[HSE03] α-GeTe [R3m], +1.6% biaxial strain in the (11-20) plane: computed direct band gap = 0.805 eV
[PBEsol] SiGe5N8 [Pm], +0.75% uniaxial strain along [001]: computed direct band gap = 2.429 eV
[PBE0@PBE] magnesium lead nitride MgPbN2 [R-3m]: computed direct band gap = 1.912 eV
[PBEsol] YTi2NbO8 [I-4]: computed direct band gap = 2.461 eV